{"compound": "4H-SiC", "space_group": "P63mc", "system": "P on C's site next to interstitial H, on the hexagonal site of C, net spin 0 μB at charge +2 and 1 μB at charge +1, in a metastable form at charge +2", "method": "r2SCAN", "remark": "one charge is never the lowest (negative U); the pair isn't bound at some charges; one vibration describes it poorly; such barriers missed their lab check, and real ones can be far lower", "hole capture barrier Eb (classical, CCD, initial charge state q = +1) [eV]": 0.30}
{"compound": "anatase TiO2", "system": "N_O defect, net spin 2 μB at charge +3 and 1 μB at charge +2, in a metastable form at charge +2", "method": "HSE06", "remark": "one charge is never the lowest (negative U); the host also self-traps holes; such barriers missed their lab check, and real ones can be far lower", "hole capture barrier Eb (classical, CCD, initial charge state q = +2) [eV]": 0.11, "nonradiative hole capture barrier in the Marcus approximation, charge state +2 before capture [eV]": 0.09}